rev-vdW-DF2 run on Al(dmap)(CH3) adsorbed on Al/Cu-terminated η2-CuAl(001) (axes b < c < a), dmap: 1-dimethylamino-2-propoxide finished: work function shift on adsorption at 1 adsorbate per 1.23 nm² = -1.39 eV, top harmonic vibrational frequency of the adsorbed species = 3055 1/cm
rev-vdW-DF2 run on BBr2 adsorbed on W(110) (remark: some starts fell apart, so it may be short-lived) finished: work function shift on adsorption at 1 adsorbate per 1.14 nm² = -0.24 eV
rev-vdW-DF2 run on Al(CH3CH(CH2)CH3) adsorbed on Al-terminated Ni2Al3(10-11) finished: work function shift on adsorption at 1 adsorbate per 1.21 nm² = 0.03 eV, top harmonic vibrational frequency of the adsorbed species = 2999 1/cm
rev-vdW-DF2 run on Ti(cyclo[CCHCHCHCH])Cp adsorbed on Si/Ti-terminated Ti5Si3(0001) (remark: the program warned about an electronic state; an adsorbate's ring lies on the surface, and has nearly left its metal) finished: work function shift on adsorption at 1 adsorbate per 1.44 nm² = -0.55 eV, top harmonic vibrational frequency of the adsorbed species = 3155 1/cm